DFT results

HfZrMoRh in No. 216 was studied in HSE (remark: without LO-TO splitting), where its highest optical phonon frequency at Γ equals 203 cm^-1.

Within PET-MAD-S 1.6+D3(BJ) (machine-learned potential), SbNbO$_{4}$ in No. 36 (ε$_{biax}$ = +1.6% in the (001) plane, all other strains zero) (remark: without LO-TO splitting) is found to have a highest optical phonon frequency at Γ of 853 cm^-1.

Pb$_{2}$Sn$_{2}$ZnTe$_{5}$ in No. 156 was studied in r²SCAN (remark: without LO-TO splitting), where its highest optical phonon frequency at Γ equals 179 cm^-1.

AuGeP$_{2}$ in No. 122 was studied in MACE-MPA-0 (machine-learned potential) (remark: without LO-TO splitting), where its highest optical phonon frequency at Γ equals 262 cm^-1.

Cs$_{2}$Mg$_{2}$PSb in No. 99 was studied in PET-MAD-S 1.6 (machine-learned potential) (remark: without LO-TO splitting), where its highest optical phonon frequency at Γ equals 291 cm^-1.

Within GGA-PBEsol, SrCaPt$_{3}$Zn in No. 160 (remark: without LO-TO splitting) is found to have a highest optical phonon frequency at Γ of 228 cm^-1.

Al$_{2}$NP in No. 31 was studied in PBEsol+D3 (remark: without LO-TO splitting), where its highest optical phonon frequency at Γ equals 624 cm^-1.

Within GGA-PBEsol, Zn$_{2}$SnSiSbAs$_{3}$ in No. 1 (remark: without LO-TO splitting) is found to have a highest optical phonon frequency at Γ of 365 cm^-1.

NaPtAgGe$_{2}$ in No. 119 was studied in r²SCAN (remark: without LO-TO splitting), where its highest optical phonon frequency at Γ equals 232 cm^-1.

half-Heusler TiPtGe in F-43m (+0.8% biaxial strain in the (001) plane) was studied in GGA-PBEsol (remark: without LO-TO splitting), where its highest optical phonon frequency at Γ equals 249 cm^-1.

CdLuNO in No. 51 (using the MgLuNO cell parameters) was studied in GGA-PBEsol (remark: without LO-TO splitting), where its highest optical phonon frequency at Γ equals 614 cm^-1.

Within PET-MAD-S 1.6 (machine-learned potential), AlB2-type TaB$_{2}$ in No. 191 ((10$\bar{1}$0) biaxial strain, ε = -1.2%) (remark: without LO-TO splitting) is found to have a highest optical phonon frequency at Γ of 865 cm^-1.

Within GGA-PBEsol, LiCo$_{2}$GaS$_{4}$ in No. 121 (remark: without LO-TO splitting) is found to have a highest optical phonon frequency at Γ of 430 cm^-1.

Zr$_{2}$RuIn in No. 123 (pressure: 4 GPa) was studied in PET-OMAD-S (machine-learned potential) (remark: without LO-TO splitting), where its highest optical phonon frequency at Γ equals 212 cm^-1.

AlS in No. 166 was studied in HSE06+D3(BJ) (remark: without LO-TO splitting), where its highest optical phonon frequency at Γ equals 519 cm^-1.

Within GGA-PBEsol, Ta2TiWC3 in R3m (remark: without LO-TO splitting) is found to have a highest optical phonon frequency at Γ of 699 cm^-1.

weberite Sr$_{2}$Sb$_{2}$O$_{7}$ was studied in HSE (remark: without LO-TO splitting), where its highest optical phonon frequency at Γ equals 793 cm^-1.

Within PET-OMAD-S (machine-learned potential), ZrTaTiSi$_{6}$ in No. 3 (remark: without LO-TO splitting) is found to have a highest optical phonon frequency at Γ of 377 cm^-1.

Heusler ScCu$_{2}$In in No. 225 was studied in CHGNet 0.3.0 (machine-learned potential) (remark: without LO-TO splitting), where its highest optical phonon frequency at Γ equals 148 cm^-1.

Within PET-OMat-S (machine-learned potential), Ni$_{4}$Sn$_{5}$Ge$_{3}$ in No. 215 (remark: without LO-TO splitting) is found to have a highest optical phonon frequency at Γ of 203 cm^-1.

Within GGA-PBEsol, Mn$_{2}$FeAl in No. 216 (remark: doubtful; without LO-TO splitting) is found to have a highest optical phonon frequency at Γ of 383 cm^-1.

Sr3CaSe8 in P2 (+2.4% uniaxial strain along [001], other dimensions held) was studied in GGA-PBEsol (remark: without LO-TO splitting), where its highest optical phonon frequency at Γ equals 230 cm^-1.

Within HSE12, Y$_{3}$Sc$_{2}$GaN$_{6}$ in No. 123 (remark: without LO-TO splitting) is found to have a highest optical phonon frequency at Γ of 746 cm^-1.

When SnO2 (rutile, P42/mnm) is measured, the highest zone-centre phonon is 776 cm⁻¹ (B2g Raman). SnO2 in Ama2 was studied in GGA-PBEsol (remark: without LO-TO splitting), where its highest optical phonon frequency at Γ equals 810 cm^-1.